Computed values

Formula, Space group, Case, Functional, Remark, Result
Mo3Al, Pm-3n, "dissolved Sb, rich limits set by the pure elements or spontaneous vacancies, ignoring other compounds", PBEsol on r2SCAN geometries, the same calculation in r2SCAN missed its lab check; this route is in doubt, "activation energy for Mo-vacancy-mediated diffusion at equilibrium under Mo-rich conditions, referenced to the most stable site 7.68 eV; equilibrium activation energy for diffusion by the Mo vacancy mechanism, relative to its most stable site (Al-rich limit) 6.09 eV"
Mo3Si, Pm-3n, "dissolved Ir, rich limits set by the pure elements or spontaneous vacancies, ignoring other compounds", r2SCAN, this method missed its lab check; this route is in doubt, "activation energy for Mo-vacancy-mediated diffusion at equilibrium under Mo-rich conditions, referenced to the most stable site 5.46 eV; equilibrium activation energy for diffusion by the Mo vacancy mechanism, relative to its most stable site (Si-rich limit) 3.95 eV"
orthorhombic molybdenum carbide Mo₂C, Pbcn, "solute K atoms, rich limits set by the pure elements or spontaneous vacancies, ignoring other compounds", PBEsol on r2SCAN geometries, the same calculation in r2SCAN missed its lab check, "activation energy for Mo-vacancy-mediated diffusion at equilibrium under Mo-rich conditions, referenced to the most stable site 5.21 eV; equilibrium activation energy for diffusion by the Mo vacancy mechanism, relative to its most stable site (C-rich limit) 4.91 eV"
hexagonal molybdenum carbide MoC, P-6m2, "solute Zr atoms, rich limits set by the pure elements or spontaneous vacancies, ignoring other compounds", r2SCAN, this method missed its lab check, "activation energy for Mo-vacancy-mediated diffusion at equilibrium under Mo-rich conditions, referenced to the most stable site 8.48 eV; equilibrium activation energy for diffusion by the Mo vacancy mechanism, relative to its most stable site (C-rich limit) 8.05 eV"